According to DFT-HSE06, SnSi2O6 [C2/c] has a calculated energy band gap of 5.32 eV.

At the DFT-r2SCAN level, PrCoSi [P4/nmm] (remark: 4f levels left out) shows a calculated energy band gap of 0.00 eV.

At the DFT-r2SCAN level, Y2O2Se [P-3m1] shows a calculated energy band gap of 2.56 eV.

At the DFT-r2SCAN level, Re2NbTi [Fm-3m] shows a calculated energy band gap of 0.00 eV.